{"formula": "W (110), bare", "case": "reaction C2H5O* + H2O → EtOH + OH* at a full inhibitor layer of ethanol (bound by EtOH → C2H5O* + ½ H2; 6.7 per nm²), 1.48 nm² cell", "xc": "r²SCAN+rVV10", "remark": "this method missed its lab check on layers' densities and losses", "saddle-point energy relative to the isolated reactants [eV]": -0.53, "energy of the separated products relative to the separated reactants [eV]": -0.55}
{"formula": "amorphous SiO2 with 4.1 OH/nm²", "case": "reaction MoF6 → MoF5* + F* at a full inhibitor layer of trimethoxy(propyl)silane (bound by Si(nPr)(OMe)3 + H* → SiC5H13O2* + CH4O; 2.8 per nm²), 1.45 nm² cell", "xc": "rev-vdW-DF2//r²SCAN+rVV10", "remark": "not checked against measurements; an inhibitor lifts off the surface, over an unknown barrier; an unconfirmed saddle; includes a rearrangement of the surface; one patch of a glass that a learned potential made; the slab has a lower form", "saddle-point energy relative to the isolated reactants [eV]": 1.45, "energy barrier with respect to the adsorbed state [eV]": 1.66}
{"formula": "amorphous Si3N4 with 4.3 NH2 and 4.3 NH per nm²", "case": "reaction [C7H5O2]* + MoO2Cl2 → Cl* + [C7H5O2]MoO2Cl at a full inhibitor layer of benzoic acid (bound by PhCOOH + NH2* → C7H5O2* + NH3; 4.3 per nm²), 1.16 nm² cell", "xc": "HSE06-D3(BJ)//r²SCAN+rVV10", "remark": "not checked against measurements; a higher saddle may lie on the way; its edge-sharing tetrahedra may be unusually reactive; one patch of a glass that a learned potential made; the slab has a lower form", "saddle-point energy relative to the isolated reactants [eV]": 2.26, "energy barrier with respect to the adsorbed state [eV]": 2.77}
{"formula": "clean (100)-oriented TiN surface", "case": "reaction Mo(PhEt)2 → C16H19Mo* + H* (by C-H scission, on the surface's metal atoms; Mo(PhEt)2 = bis(ethylbenzene)molybdenum) at a full inhibitor layer of pyridine (bound by pyridine → C5H4N* + ½ H2; 4.5 per nm²), 1.78 nm² cell", "xc": "optB88-vdW//r²SCAN+rVV10", "remark": "not checked against measurements; a structure isn't fully relaxed; its electronic state is in doubt; other bonds change too; the inhibitors move aside, over an unknown barrier", "saddle-point energy relative to the isolated reactants [eV]": 1.79, "ΔE_TS, inhibited minus uninhibited surface, each at its best site [eV]": 1.89}